Simulation summary

compound; space group; theory; result
Ga1 Nb4 Sb2; I4/mcm; r2SCAN meta-GGA; "field gradient Vzz (Nb) 5.26 ×10²¹ V/m²; field gradient's asymmetry (Nb) 0.81; quadrupole coupling size (Nb) 40.7 MHz; highest NQR line (Nb) 6.41 MHz; field gradient Vzz (Ga) 5.00 ×10²¹ V/m²; field gradient's asymmetry (Ga) 0.00"
Al3 Ru1 Ti2; P6₃/mmc; r2SCAN meta-GGA; "field gradient Vzz (Ti) 1.20 ×10²¹ V/m²; field gradient's asymmetry (Ti) 0.00; quadrupole coupling size (Ti) 7.19 MHz; highest NQR line (Ti) 1.54 MHz; field gradient Vzz (Ru) 2.00 ×10²¹ V/m²; field gradient's asymmetry (Ru) 0.00"
Ag1 Ba2 In6 Rh1; P-3m1; r2SCAN meta-GGA; "field gradient Vzz (Ag) -5.04 ×10²¹ V/m²; field gradient's asymmetry (Ag) 0.00; field gradient Vzz (In) -12.1 ×10²¹ V/m²; field gradient's asymmetry (In) 0.01; quadrupole coupling size (In) 226 MHz; highest NQR line (In) 37.7 MHz"
In2 Ti1 Zr2; C2/m; r2SCAN meta-GGA; "field gradient Vzz (Zr) 2.13 ×10²¹ V/m²; field gradient's asymmetry (Zr) 0.82; quadrupole coupling size (Zr) 9.05 MHz; highest NQR line (Zr) 2.47 MHz; field gradient Vzz (Ti) -3.68 ×10²¹ V/m²; field gradient's asymmetry (Ti) 0.97"